Calculated properties

transition state of the gas-phase protolysis Ir(CH2CHCHCH2)Cp + HCl → Ir(CH2CHCHCH2)Cl + CpH, singlet path
functional: ωB97X-D3(BJ)
Ir-C distance (breaking bond): 2.27 Å
Ir-C Mayer bond order (breaking bond): 0.98
H-Cl distance (breaking bond): 1.43 Å
H-Cl Mayer bond order (breaking bond): 0.64
Ir-Cl distance (forming bond): 2.45 Å
Ir-Cl Mayer bond order (forming bond): 0.42